1. O$_{2}$Si (P4$_{1}$2$_{1}$2), α-cristobalite, uniaxial tension along [100], other stresses relaxed: r2SCAN length of the most stretched Si–O bond at 15% tensile strain 1.642 Å, length of the most stretched Si–O bond at 17.5% tensile strain 1.654 Å, length of the most stretched Si–O bond at 20% tensile strain 1.669 Å, length of the most stretched Si–O bond at 22.5% tensile strain 1.684 Å, length of the most stretched Si–O bond at 25% tensile strain 1.701 Å, length of the most stretched Si–O bond at 27.5% tensile strain 1.717 Å